methylated amorphous SiO2 with 2.8 Si-CH3/nm² and 1.4 OH/nm² (model of SiOCH), RuO4 adsorbed on a full inhibitor layer of butyl(dimethylamino)dimethylsilane (bound by SiMe2(nBu)(NMe2) + H* → SiC6H15* + C2H7N; 0.7 per nm²), supercell area of 1.45 nm²; transition-state theory on rev-vdW-DF2//r2SCAN+rVV10 (remark: not checked against measurements; one patch of a glass that a learned potential made; the slab may have a lower form; with estimated vibrations); decadic logarithm of the molecular desorption rate constant in s⁻¹ at 150 °C: 12.5
clean W(110) surface, H2 adsorbed on a full inhibitor layer of acetic acid (bound by AcOH → C2H3O2* + ½ H2; 7.4 per nm²), supercell area of 1.48 nm²; transition-state theory on rev-vdW-DF2//r2SCAN+rVV10 (remark: r2SCAN+rVV10 missed its lab check on layers' densities and losses); decadic logarithm of the molecular desorption rate constant in s⁻¹ at 150 °C: 12.7; decadic logarithm of the molecular desorption rate constant in s⁻¹ at 250 °C: 12.6; decadic logarithm of the molecular desorption rate constant in s⁻¹ at 350 °C: 12.5; decadic logarithm of the molecular desorption rate constant in s⁻¹ at 450 °C: 12.4